Simulation summary

- amorphous In-Ga-Zn-O (In:Ga:Zn = 2:1:2), O atom (neighbours In at 2.07 Å (which has 5 O), In at 2.07 Å (4 O), In at 2.09 Å (6 O); 3.92 Å from the defect) at an O vacancy holding one H (charge 0; as H on metal; the missing O was bonded to 1 In, 1 Ga and 1 Zn; nearest metals Ga at 1.8 Å, Zn at 1.9 Å, In at 2.7 Å, Zn at 3.0 Å and Zn at 3.3 Å): r2SCAN (remark: not checked against measurements; a learned potential made the glass; it may ionize in a larger cell; this form is never the stable one in HSE06) contact hyperfine parameter for O-17 -56.6 MHz, smallest-magnitude ¹⁷O A-tensor principal component -47.1 MHz, ¹⁷O HFC tensor principal value of intermediate magnitude -47.4 MHz, largest-magnitude principal component of the oxygen-17 hyperfine interaction -75.4 MHz
- amorphous Ga2O3, O atom (neighbours Ga at 1.83 Å (which has 4 O), Ga at 1.87 Å (4 O), Ga at 1.90 Å (4 O); 2.7 Å from the defect) at interstitial H (charge 0; as a hydroxyl; nearest metals Ga at 2.1 Å, Ga at 2.5 Å, Ga at 2.6 Å, Ga at 3.0 Å and Ga at 3.0 Å): LAK on r2SCAN geometries (remark: not checked against measurements; a learned potential made the glass; it may ionize in a larger cell; this form is never the stable one in HSE06) contact hyperfine parameter for O-17 -108 MHz, smallest-magnitude ¹⁷O A-tensor principal component -98.0 MHz, ¹⁷O HFC tensor principal value of intermediate magnitude -99.0 MHz, largest-magnitude principal component of the oxygen-17 hyperfine interaction -127 MHz
- amorphous In-Ga-Zn oxide (In:Ga:Zn = 2:1:3), O atom (neighbours Zn at 1.91 Å (which has 3 O), Zn at 1.92 Å (5 O), Zn at 1.96 Å (5 O), Zn at 2.36 Å (4 O); 2.6 Å from the defect) at interstitial H (charge 0; as H on metal; nearest metals Zn at 1.7 Å, Zn at 1.8 Å, Zn at 2.1 Å, Zn at 3.5 Å and Ga at 3.5 Å): HSE06 on r2SCAN geometries (remark: a learned potential made the glass; the structure isn't a minimum in HSE06; this form is never the stable one in HSE06) contact hyperfine parameter for O-17 -19.8 MHz, smallest-magnitude ¹⁷O A-tensor principal component 5.5 MHz, ¹⁷O HFC tensor principal value of intermediate magnitude 5.7 MHz, largest-magnitude principal component of the oxygen-17 hyperfine interaction -70.6 MHz
- amorphous In-Ga-Zn-O (In:Ga:Zn = 1:3:2), O atom (neighbours Ga at 1.82 Å (which has 3 O), Ga at 1.83 Å (4 O); 2.67 Å from the defect) at an O vacancy (charge +1; the missing O was bonded to 2 Ga and 1 Zn; nearest metals Ga at 1.6 Å, Ga at 1.9 Å, Zn at 2.1 Å, Zn at 3.8 Å and Ga at 3.8 Å): r2SCAN (remark: not checked against measurements; a learned potential made the glass; this form is never the stable one in HSE06) contact hyperfine parameter for O-17 -46.5 MHz, smallest-magnitude ¹⁷O A-tensor principal component -30.9 MHz, ¹⁷O HFC tensor principal value of intermediate magnitude -31.4 MHz, largest-magnitude principal component of the oxygen-17 hyperfine interaction -77.3 MHz
- amorphous Ga-Zn oxide (Ga:Zn = 1:5), O atom (neighbours Zn at 1.98 Å (which has 5 O), Zn at 2.00 Å (4 O), Zn at 2.01 Å (4 O), Zn at 2.01 Å (4 O); 2.49 Å from the defect) at interstitial H (charge 0; as H on metal; nearest metals Zn at 1.8 Å, Zn at 1.8 Å, Zn at 2.7 Å, Zn at 2.9 Å and Zn at 2.9 Å): HSE06 on r2SCAN geometries (remark: a learned potential made the glass; this form is never the stable one in HSE06) contact hyperfine parameter for O-17 -24.9 MHz, smallest-magnitude ¹⁷O A-tensor principal component -2.1 MHz, ¹⁷O HFC tensor principal value of intermediate magnitude -2.2 MHz, largest-magnitude principal component of the oxygen-17 hyperfine interaction -70.5 MHz
- amorphous gallium-zinc oxide (5:1 Ga:Zn), O atom (neighbours Ga at 1.80 Å (which has 3 O), Ga at 1.82 Å (4 O), Zn at 2.08 Å (5 O); 3.03 Å from the defect) at an O vacancy (charge +1; the missing O was bonded to 2 Ga and 1 Zn; nearest metals Ga at 1.9 Å, Ga at 1.9 Å, Zn at 2.6 Å, Ga at 3.1 Å and Ga at 3.3 Å): r2SCAN (remark: not checked against measurements; a learned potential made the glass; this form is never the stable one in HSE06) contact hyperfine parameter for O-17 -13.2 MHz, smallest-magnitude ¹⁷O A-tensor principal component -0.1 MHz, ¹⁷O HFC tensor principal value of intermediate magnitude -0.4 MHz, largest-magnitude principal component of the oxygen-17 hyperfine interaction -39.1 MHz
- amorphous In-Ga oxide (In:Ga = 1:2), O atom (neighbours Ga at 1.86 Å (which has 4 O), Ga at 1.86 Å (3 O), Ga at 1.95 Å (5 O); 2.84 Å from the defect) at an O vacancy (charge +1; the missing O was bonded to 3 Ga; nearest metals Ga at 1.9 Å, Ga at 2.0 Å, Ga at 2.5 Å, In at 3.2 Å and Ga at 3.3 Å): HSE06 on r2SCAN geometries (remark: not checked against measurements; a learned potential made the glass; it may ionize in a larger cell; this form is never the stable one in HSE06) contact hyperfine parameter for O-17 -64.6 MHz, smallest-magnitude ¹⁷O A-tensor principal component -57.0 MHz, ¹⁷O HFC tensor principal value of intermediate magnitude -57.2 MHz, largest-magnitude principal component of the oxygen-17 hyperfine interaction -79.6 MHz
- InGaZnO₄ (amorphous, quench rate = 3 K/ps), O atom (neighbours Ga at 1.85 Å (which has 4 O), Zn at 1.96 Å (3 O), Zn at 1.99 Å (5 O); 2.73 Å from the defect) at an O vacancy (charge +1; the missing O was bonded to 1 In, 1 Ga and 1 Zn; nearest metals In at 1.8 Å, Ga at 2.2 Å, Zn at 2.2 Å, Zn at 2.8 Å and Ga at 3.0 Å): HSE06 on r2SCAN geometries (remark: not checked against measurements; a learned potential made the glass; it may ionize in a larger cell; this form is never the stable one in HSE06) contact hyperfine parameter for O-17 -88.0 MHz, smallest-magnitude ¹⁷O A-tensor principal component -79.0 MHz, ¹⁷O HFC tensor principal value of intermediate magnitude -79.0 MHz, largest-magnitude principal component of the oxygen-17 hyperfine interaction -106 MHz